Simulation summary

## Rh(acac)(CO)2 adsorbed on Rh(111) precovered with 3.8 CO per nm², 1.57 nm² cell, acac: acetylacetonate
rev-vdW-DF2 results
shortest bond from adsorbate Rh to surface Rh: 2.50 Å
shortest adsorbate-to-substrate C–Rh bond distance: 1.94 Å
shortest adsorbate-to-substrate O–Rh bond distance: 2.25 Å
longest C-C bond length in the adsorbate: 1.50 Å
longest Rh-O bond length in the adsorbate: 2.17 Å
longest C-O bond length in the adsorbate: 1.32 Å